Simulation summary

Crystal, Space group, Case, Theory, Remark, Result
Fe3Ni8, C2/m, -, SevenNet-0 (machine-learned potential), -, lowest q = 0 optical phonon frequency ν_opt (minus sign if imaginary) 84.86 cm⁻¹
Mn2Co3Si (010), No. 65, 6.0 Å thick, PBEsol, -, electronic density of states near the Fermi level (within about 0.2 eV) 0.913 states/eV per atom; spin polarisation near the Fermi level 16.76 %; largest atomic spin magnetic moment 3.378 Bohr magnetons
Ba2Ti2Fe2As4O, No. 69, "substitutional sulfur on the arsenic site (SAs) (next to 4 Ti), substituted fraction x = 1/12", r2SCAN+SOC, doubtful: it includes the strain energy of another functional's geometry, ΔE_sub -1.11 eV
WPt2Ni, No. 139, -, rev-vdW-DF2, doubtful: it includes the strain energy of another functional's geometry, heat of formation -0.25 eV per atom